We ran r²SCAN on CsAcTh2Te4 (space group R-3m) and found that its shear modulus is 15 GPa and its tensile modulus is 40 GPa.
When Zn3Si2P2Se4 (space group I-42d) is calculated with r²SCAN, the B_0 is 61 GPa.